Calculated properties

rocksalt CaO | r²SCAN | calculated direct band gap 4.564 eV [measured: smallest direct gap 6.88 eV (NaCl structure, 2 K, at X)]